Calculated properties

Formula & Symmetry & Method & Result \\
\hline
InTaF$_6$ & R-3 & r2SCAN+rVV10 & mass density 5.49 g/cm³; formation energy with respect to competing phases -58 meV/atom; cohesive energy (E$_{coh}$) 5.15 eV/atom \\
Hg3ZnS4 & P-43m & r2SCAN+rVV10 & mass density 6.92 g/cm³; formation energy with respect to competing phases 42 meV/atom; cohesive energy (E$_{coh}$) 2.41 eV/atom \\
HfZr$_5$N$_6$ & C2/m & r2SCAN & mass density 8.30 g/cm³; formation energy with respect to competing phases 27 meV/atom; cohesive energy (E$_{coh}$) 7.23 eV/atom; DOS(E$_F$) 0.31 per eV per atom \\
Cu$_3$AuBe$_4$ & R3 & r2SCAN & mass density 8.29 g/cm³; formation energy with respect to competing phases 77 meV/atom; cohesive energy (E$_{coh}$) 3.84 eV/atom; DOS(E$_F$) 0.26 per eV per atom \\